Calculated properties

Ba2Se3 [P-1]; HISS; theoretical lowest direct band-gap energy E<sub>dir</sub> 2.572 eV
Mg3CdTe4 [P-4m2], I substituting for Te (next to 2 Cd and 2 Mg), 1 in 16; DFT (r2SCAN); substitution energy E<sub>sub</sub> 1.43 eV
SnGe2Si3N8 [R-3m], As substituting for N (next to 1 Ge and 3 Si), 1 in 16; evGW0@r2SCAN; theoretical largest energy gap near the Fermi level 1.467 eV; theoretical HOMO-LUMO energy gap ΔE<sub>HL</sub> 1.467 eV
MgTi<sub>2</sub>Pd<sub>9</sub> intermetallic [P4/mmm, #123], neutral Mg antisite on the Pd site (site 4 of 4), calculated in a cell of 48 atoms; DFT (r2SCAN); density of states within about 0.4 eV of the Fermi energy 0.444 states/eV per atom
MgHf<sub>2</sub>Ir<sub>3</sub> intermetallic [P4/mmm, #123], (101)-oriented surface, film 12.0 angstroms in thickness; HSEsol; theoretical band gap 0.00 eV
ordered HfSe<sub>1.75</sub>Te<sub>0.25</sub> [P3m1, #156], neutral Hf vacancy defect (site 4 of 4), calculated in a cell of 36 atoms; rev-vdW-DF2; density of states within about 0.4 eV of the Fermi energy 0.351 states/eV per atom
FeRh5Ga4 [P4/mmm], (110) surface, 8.4 Å film; r2SCAN+rVV10; density of states within about 0.2 eV of the Fermi energy 0.438 states/eV per atom; spin polarization P close to the Fermi level -5.27 %; max. atomic spin moment m<sub>s</sub> 3.503 Bohr magnetons
HfCoSi<sub>2</sub> (hafnium cobalt silicide) [Cmcm, #63]; PET-OMat-S (machine-learned potential); lowest optical-branch frequency at the BZ center (negative for an imaginary mode) 76.85 cm-1
Pd<sub>12</sub>CuSn<sub>3</sub> intermetallic [P4/mmm, #123], neutral Cu antisite on the Sn site (site 2 of 2), calculated in a cell of 32 atoms; DFT (r2SCAN); density of states within about 0.4 eV of the Fermi energy 0.687 states/eV per atom
Hf<sub>2</sub>SnN<sub>4</sub> (hafnium tin nitride) [Cmcm, #63]; DFT (r2SCAN); theoretical band gap 0.95 eV
CaHg2 [P6/mmm], (11-20) surface, 9.8 Å film; TASK; work function 3.29 eV
NiAs-type AuSn, Mo replacing Sn, 1 of 16 replaced; v2-sregTM; density of states within about 0.4 eV of the Fermi energy 0.400 states/eV per atom; spin polarization P close to the Fermi level 5.12 %; net spin magnetic moment per cell 3.686 Bohr magnetons; max. atomic spin moment m<sub>s</sub> 2.778 Bohr magnetons